Ni2GaAl (space group Fm-3m)
functional: r2SCAN
atomic volume: 12 Å3/atom

RuMgO<sub>4</sub> (space group P2/c, No. 13)
functional: r2SCAN
electronic DOS in a window of about ±0.4 eV centered on the Fermi energy: 0.609 states/eV per atom

CuBeAs (space group R-3m, No. 166)
functional: r2SCAN
remark: without LO-TO splitting
ω<sub>max</sub>(Γ): 413 cm^-1

CoMn (space group Pmma, No. 51), -0.5% (001) biaxial strain
functional: r2SCAN
lowest optical phonon frequency at Γ (imaginary shown as negative): 158.2 cm^-1

La2BiSb (space group P4/mmm)
functional: HSE06
heat of formation: -1.4 eV atom⁻¹

vanadium(IV) sulfide (VS<sub>2</sub>) (space group P6<sub>3</sub>/mmc, No. 194), fixed NbS<sub>2</sub> cell
functional: rVV10
computed bandgap: 0.0 eV

Sb<sub>4</sub>S<sub>2</sub>TeSe<sub>3</sub> (space group Pm, No. 6)
functional: PET-MAD-S 1.6+D3(BJ) (machine-learned potential)
atomic volume: 27 Å3/atom

Ca<sub>2</sub>SrBaS<sub>8</sub> (space group P2, No. 3)
functional: HSE06
computed bandgap: 2.7 eV

AuMgSr<sub>2</sub> (space group Amm2, No. 38)
functional: PBEsol
polycrystalline Poisson's ratio ν (Hill average): 0.329
aggregate compressional wave velocity V<sub>P</sub>: 2.907 km s⁻¹
polycrystalline transverse sound velocity: 1.466 km s⁻¹
Debye temperature from elastic wave velocities: 153.7 K

La<sub>6</sub>As<sub>2</sub>PSb<sub>3</sub> (space group C2/m, No. 12)
functional: r2SCAN
density ρ: 5.943 g/cm³
mean distance to the closest neighbouring atom: 3.132 Å
a: 7.767 Å
b: 13.45 Å
lattice constant c: 7.819 Å
cell angle beta (conventional cell): 109.3 deg

PbMg<sub>2</sub>GeP<sub>4</sub> (space group I-4, No. 82)
functional: r2SCAN
m<sub>e</sub>*: 0.40 m_0

Bi<sub>4</sub>SnSe<sub>7</sub> (space group P-3m1, No. 164)
functional: vdW-DF-cx
compression modulus: 49 GPa

Rh<sub>2</sub>YB<sub>2</sub>C (space group I4/mmm, No. 139)
functional: PET-OMat-S (machine-learned potential)
heat of formation: -0.6 eV atom⁻¹

Hf<sub>2</sub>ZrCaO<sub>7</sub> (space group C2, No. 5), +1% (001) biaxial strain
functional: r2SCAN
atomic volume: 16 Å3/atom

AlYSc<sub>2</sub>O<sub>6</sub> (space group R-3, No. 148)
functional: PBEsol
m<sub>e</sub>*: 1.75 m_0

Mg4CdZnO6 (space group P-3m1)
functional: HSE06
computed bandgap: 3.9 eV

Au2B (space group Pnnm)
functional: HSE06
heat of formation: 0.6 eV atom⁻¹

TiSSe (space group P2<sub>1</sub>/m, No. 11)
functional: optB86b-vdW
electronic DOS in a window of about ±0.2 eV centered on the Fermi energy: 0.230 states/eV per atom

Al<sub>2</sub>In<sub>2</sub>PAs<sub>3</sub> (space group R3m, No. 160), +2.25% [1-100]/[11-20] shear strain
functional: PET-OMat-S+D3(BJ) (machine-learned potential)
lowest optical phonon frequency at Γ (imaginary shown as negative): 37.98 cm^-1

Al<sub>6</sub>Pt<sub>4</sub>RhCo (space group I4/mmm, No. 139)
functional: rev-vdW-DF2
electronic DOS in a window of about ±0.4 eV centered on the Fermi energy: 0.373 states/eV per atom

Zn2PCl2 (space group C2/m)
functional: LDA
hole eff. mass (directional harmonic avg.): 0.646 m_0

GeB<sub>2</sub>ZrS<sub>3</sub>O<sub>3</sub> (space group P1, No. 1)
functional: r2SCAN+rVV10
m<sub>e</sub>*: 1.72 m_0

Ga<sub>3</sub>AlCaO<sub>7</sub> (space group P1, No. 1), +2% strain along [010], no Poisson relaxation
functional: CHGNet 0.3.0 (machine-learned potential)
remark: without LO-TO splitting
ω<sub>max</sub>(Γ): 780 cm^-1

NbWSe2Te2 (space group P3m1)
functional: rVV10
heat of formation: -0.4 eV atom⁻¹